Calculations on a free-standing (111) film of 2 cation layers cut from monoclinic (P21/c) Hf0.5Zr0.5O2 (Hf and Zr in alternate planes, with 4 H2O taken up on each face per 49 Å² cell) with r2SCAN+rVV10 (remark: not checked against measurements; sensitive to the arrangement of H) yield a mean bond length of O bound to 3 cations (at the face with the lower vacuum level) of 2.11 Å, a mean Bader charge of O bound to 3 cations (at the face with the lower vacuum level) of -1.31 e, a mean bond length of O bound to 4 cations (at the face with the lower vacuum level) of 2.18 Å, a mean Bader charge of O bound to 4 cations (at the face with the lower vacuum level) of -1.35 e, a mean bond length of OH bound to 1 cation (at the face with the lower vacuum level) of 2.14 Å and a mean Bader charge of OH bound to 1 cation (at the face with the lower vacuum level) of -0.70 e. With rev-vdW-DF2, we obtain for the reaction Si3H8* → SiH3SiH2* + SiH3* on Si-terminated tetragonal MoSi2(112) (remark: not checked against measurements) a reaction energy (each species adsorbed separately) of -1.31 eV. Calculations on benzene adsorbed on bare CoSi2(111), ending in a Si-Co-Si trilayer (adsorbed without dissociation, 0.91/nm²) with vdW-DF2 yield a shortest bond from adsorbate C to surface Co of 2.27 Å. With HSE06-D3(BJ)//r2SCAN+rVV10, we obtain for the etch step (*Si)(*SiH)2Si(OH) + HF(g) → (*Si)(*SiH)SiF(OH) + *SiH2 (HF breaking the Si-Si chain bond) on Si(110), with one H on each top Si atom (1.25 nm² cell) (remark: r2SCAN+rVV10 missed its lab check on barriers) an activation barrier (from the adsorbed state) of 2.05 eV, a transition-state energy (relative to the separated reactants) of 1.63 eV and a reverse barrier of 1.73 eV. Calculations on substitutional Re solute on the Ru site at the (0001) growth fault (I1) in Ru in P6₃/mmc with DFT (r2SCAN) (remark: this method missed its lab check; the reference site may not be converged) yield a change in the fault energy per 1% of sites (estimated for a dilute random solution) of -0.2 mJ/m². With LC-ωPBE-D3(BJ)/SMD//B3LYP-D4 with no outer waters, we obtain for the aqueous equilibrium [Co(H2O)6]²⁺ + CHO2⁻ ⇌ [Co(CHO2)(H2O)5]⁺ + H2O (ligand, in any protonation state: formate) (remark: the same calculation in ωB97M-V/SMD missed its lab check; the method's mean absolute error on like measurements is 8.8 log units) a log10 of the binding constant at 25 °C of 6.1. Calculations on LiAg₂Ge in Fm-3m with r2SCAN + SOC (remark: not checked against measurements; the phonons aren't converged) yield an electron-phonon coupling constant λ of 0.546, a transport electron-phonon coupling constant λ_tr of 0.544 and a logarithmic average phonon energy ω_log of 7.50 meV. Calculations on a Si dangling bond bonded to two O atoms and one Si atom near the interface between SiO₂ and Si(110) (1.4 Å into the amorphous SiO2 from interface 1, total charge +1, reaction: Si-H + H on an anion → bare Si + H2) with DFT (r2SCAN) (remark: one path at one site in one model; the same calculation in HSE06 missed its lab check) yield a forward barrier of 0.33 eV, a reverse barrier of 0.31 eV and a reaction energy (final less initial state) of 0.02 eV.